Computed values

According to r²SCAN+rVV10, H-terminated Si(111) (one H per top Si atom) with 7.8 H per nm² replaced by I (1.15 nm² supercell) has a mean atoms-in-molecules (AIM) charge by Bader partitioning for added I with Si coordination number 1 of -0.52 e and a mean length of the I-Si bonds formed by added I with Si coordination number 1 of 2.447 Å.

At the r²SCAN+rVV10 level, the clean W(110) surface after uptake of 4.7 Cl atoms/nm² (0.85 nm² supercell) shows a mean atoms-in-molecules (AIM) charge by Bader partitioning for added Cl with W coordination number 3 of -0.63 e and a mean length of the Cl-W bonds formed by added Cl with W coordination number 3 of 2.553 Å.

At the r²SCAN+rVV10 level, AlN(0001) (initially 0.75 ML NH2 + 0.25 ML NH3 filling the Al top sites) with 9.0 Br atoms per nm² in place of NH2 (1.00 nm² supercell) (remark: a rebuilt layer, which a real surface needn't reach; the polar slab has an unscreened field) shows a mean atoms-in-molecules (AIM) charge by Bader partitioning for added Br with Al coordination number 1 of -0.79 e and a mean length of the Br-Al bonds formed by added Br with Al coordination number 1 of 2.320 Å.

According to r²SCAN+rVV10, α-MoO3(010) (initially bare) after replacement of 5.4 O/nm² with 2 F per O (1.29 nm² supercell) (remark: a rebuilt layer, which a real surface needn't reach; the slab may be too thin) has a mean atoms-in-molecules (AIM) charge by Bader partitioning for added F with Mo coordination number 1 of -0.62 e and a mean length of the F-Mo bonds formed by added F with Mo coordination number 1 of 1.882 Å.

According to r²SCAN+rVV10, HF-adsorbed hydroxylated β-Ga2O3(010) (0.7 HF/nm² on a surface with 5.8 terminal and 5.8 bridging OH/nm²) (1.37 nm² supercell) has a mean atoms-in-molecules (AIM) charge by Bader partitioning for added H with O coordination number 1 of 0.63 e and a mean length of the H-O bonds formed by added H with O coordination number 1 of 0.973 Å.

At the r²SCAN+rVV10 level, HCl-adsorbed a-HfO2 (2.5 HCl/nm², initially bare surface) (1.20 nm² supercell) (remark: a rebuilt layer, which a real surface needn't reach; one patch of a glass that a learned potential made) shows a mean atoms-in-molecules (AIM) charge by Bader partitioning for added Cl with Hf coordination number 2 of -0.70 e and a mean length of the Cl-Hf bonds formed by added Cl with Hf coordination number 2 of 2.682 Å.

According to r²SCAN+rVV10, the clean Pd(110) surface after uptake of 18.7 Cl atoms/nm² (0.86 nm² supercell) (remark: a rebuilt layer, which a real surface needn't reach; its electronic state is in doubt; r2SCAN+rVV10's magnetism here may be an artefact) has an avg. Bader charge of added Cl (bonded to 3 Pd, ≥1 of them > 0.6 Å above it) of -0.39 e and a ⟨d(Cl–Pd)⟩ for added Cl with 3-fold Pd coordination and at least one bonded Pd more than 0.6 Å above it of 2.409 Å.

At the r²SCAN+rVV10 level, initially bare GaN(10-10), after adsorbing 18.3 F per nm² (0.99 nm² cell) (remark: a rebuilt layer, which a real surface needn't reach) shows a mean atoms-in-molecules (AIM) charge by Bader partitioning for added F with Ga coordination number 2 of -0.76 e and a mean length of the F-Ga bonds formed by added F with Ga coordination number 2 of 1.933 Å.

According to r²SCAN+rVV10, Si0.5Ge0.5(100)-(2×1), with one Cl on each dimer atom, after replacing 1.6 Cl per nm² by F (1.23 nm² supercell) (remark: one random arrangement of the alloy) has a mean atoms-in-molecules (AIM) charge by Bader partitioning for added F with Si coordination number 1 of -0.87 e and a mean length of the F-Si bonds formed by added F with Si coordination number 1 of 1.595 Å.

At the r²SCAN+rVV10 level, the clean Cu(110) surface after uptake of 2.8 O atoms/nm² (0.72 nm² supercell) (remark: a rebuilt layer, which a real surface needn't reach) shows a mean atoms-in-molecules (AIM) charge by Bader partitioning for added O with Cu coordination number 4 of -1.12 e and a mean length of the O-Cu bonds formed by added O with Cu coordination number 4 of 1.904 Å.

At the r²SCAN+rVV10 level, the (010) surface of NiSi (indexed in Pnma with b as the shortest axis), initially clean, following adsorption of 10.6 iodine atoms per nm² (1.13 nm² supercell) (remark: a rebuilt layer, which a real surface needn't reach; the starting surface has a lower form) shows a mean atoms-in-molecules (AIM) charge by Bader partitioning for added I with Si coordination number 1 of -0.49 e and a mean length of the I-Si bonds formed by added I with Si coordination number 1 of 2.486 Å.

According to r²SCAN+rVV10, initially bare amorphous Al2O3, after adsorbing 14.4 HCl per nm² (1.11 nm² cell) (remark: a rebuilt layer, which a real surface needn't reach; one patch of a glass that a learned potential made) has a mean atoms-in-molecules (AIM) charge by Bader partitioning for added Cl with Al coordination number 1 of -0.81 e and a mean length of the Cl-Al bonds formed by added Cl with Al coordination number 1 of 2.189 Å.

According to r²SCAN+rVV10, the clean Ni(111) surface after uptake of 6.4 S atoms/nm² (0.62 nm² supercell) (remark: its electronic state is in doubt) has a mean Bader charge on adsorbed S coordinated to 3 Ni at the fcc site of -0.47 e and a mean sulfur–nickel bond length for added sulfur bound to 3 nickel atoms in a face-centered cubic hollow site of 2.142 Å.

According to r²SCAN+rVV10, the clean Mo(110) surface after uptake of 3.6 N atoms/nm² (0.84 nm² supercell) has a mean atoms-in-molecules (AIM) charge by Bader partitioning for added N with Mo coordination number 3 of -1.29 e and a mean length of the N-Mo bonds formed by added N with Mo coordination number 3 of 2.016 Å.

At the r²SCAN+rVV10 level, α-cristobalite SiO2(101) with 4.9 single silanols per nm², after adsorbing 3.7 HCl per nm² (1.63 nm² cell) shows a mean atoms-in-molecules (AIM) charge by Bader partitioning for added Cl with H coordination number 1 of -0.46 e and a mean length of the Cl-H bonds formed by added Cl with H coordination number 1 of 1.371 Å.

According to r²SCAN+rVV10, hydroxylated rutile SnO2(110), with 4.7 terminal OH and 4.7 bridging OH per nm², after adsorbing 6.2 HCl per nm² (1.29 nm² supercell) (remark: sensitive to the slab's thickness) has a mean atoms-in-molecules (AIM) charge by Bader partitioning for added H with O coordination number 1 of 0.63 e and a mean length of the H-O bonds formed by added H with O coordination number 1 of 1.014 Å.